Computed values

Formula	Symmetry	Functional	Result
La3BiThO4Te	P4mm	r2SCAN, harmonic	lowest optical phonon at Γ (negative if imaginary) by r2SCAN 33 cm⁻¹; highest phonon at Γ without the LO shift by r2SCAN 522 cm⁻¹; lowest phonon among the waves that double the cell (negative if imaginary) by r2SCAN 18 cm⁻¹; most imaginary phonon (negative, or 0 if there is none) by r2SCAN 0 cm⁻¹; top of the phonon spectrum by r2SCAN 541 cm⁻¹; mean phonon frequency by r2SCAN 209 cm⁻¹
AgAl$_{3}$As$_{2}$Se$_{2}$	P-4m2	a model fitted to full electron-phonon transport (PBEsol, on bands fitted to HSE06's, with spin-orbit coupling)	peak power factor with holes 8 μW/(cm K²)